With transition-state theory on r2SCAN+rVV10, we obtain for the reaction [C5H7O2]* + Ru(C6H6)(chd) → [C5H7O2]Ru(C6H6)* + chd (Ru(C6H6)(chd) = (benzene)(1,3-cyclohexadiene)ruthenium) at a full inhibitor layer of acetylacetone (enol) (bound by Hacac + NH2* → C5H7O2* + NH3; 3.4 per nm²) on amorphous Si3N4 with 4.3 NH2 and 4.3 NH per 100 Å² of surface (10 Pa gas pressure, 1.16 nm² cell) (remark: not checked against measurements; from a constrained structure, not a true saddle; its edge-sharing tetrahedra may be unusually reactive; one patch of a glass that a learned potential made; the products lie above the transition state; the slab has a lower form; with estimated vibrations) a log10 of the site-normalized net reaction rate in s⁻¹ at 150 °C, with competing channels neglected of -31.0, a log10 of the site-normalized net reaction rate in s⁻¹ at 250 °C, with competing channels neglected of -24.8 and a log10 of the site-normalized net reaction rate in s⁻¹ at 350 °C, with competing channels neglected of -20.5.